DFT results

With PBEsol, we obtain for Ti substituting for Nb (next to 2 As and 4 P) in TaNbAsP in P1 (1 in 12) a substitutional energy of -0.20 eV.

Calculations on a W atom occupying a Mo lattice site in Ta2Mo in C2/m, monoclinic (1 in every 12 substituted) with vdW-DF-cx (remark: doubtful: it includes the strain energy of another functional's geometry) yield a substitutional energy of 0.16 eV.

Calculations on a Se atom occupying a Bi lattice site (8-fold site) in RuBi2O6 in C2/m, monoclinic (1 in every 8 substituted) with BEEF-vdW (remark: doubtful: it includes the strain energy of another functional's geometry) yield a substitutional energy of 2.04 eV.

Calculations on a Ca atom occupying an Yb lattice site in cubic Laves phase YbIr2 (1 in every 8 substituted) with PBEsol yield a substitutional energy of 0.65 eV.

Calculations on a Si atom occupying an In lattice site (site 3 of 3) in In4Ga3AlN8 in Cmm2, orthorhombic (1 in every 8 substituted) with r²SCAN+D3(BJ) (remark: doubtful: it includes the strain energy of another functional's geometry) yield a substitutional energy of -1.49 eV.

With revTPSS, we obtain for a Pb atom occupying a Ga lattice site (next to 3 N) in Ga3Al3N2P4 in Pm, monoclinic (1 in every 6 substituted) (remark: doubtful: it includes the strain energy of another functional's geometry) a substitutional energy of 1.96 eV.

With r²SCAN+SOC, we obtain for a W atom occupying a Nb lattice site in Cr3Si-type Nb3Pt (1 in every 24 substituted) (remark: doubtful: it includes the strain energy of another functional's geometry) a substitutional energy of 0.74 eV.

With SOGGA, we obtain for Zn substituting for Ga (site 3 of 4) in Ga4Al3AsSb6 in Cm (1 in 12) (remark: doubtful: it includes the strain energy of another functional's geometry) a substitutional energy of 0.47 eV.